{"formula": "hafnium digermanide", "sg": "P6222, hexagonal", "xc": "r2SCAN", "ΔHf [eV/atom]": -0.42}
{"formula": "Be12W", "sg": "I4/mmm", "xc": "LDA", "density of states within about 0.4 eV of the Fermi energy [states/eV per atom]": 0.150}
{"formula": "(010)-oriented Sc6SiSe3S2 surface", "sg": "C2/m, monoclinic", "case": "11.2 Å thick", "xc": "PET-OMAD-S (machine-learned potential)", "surface energy σ [J/m2]": 1.08}
{"formula": "Ag2Cr2O7", "sg": "P-1", "case": "Pb substituting for Ag (5-fold site), 1 in 8", "xc": "PBEsol", "substitutional energy [eV]": -1.69}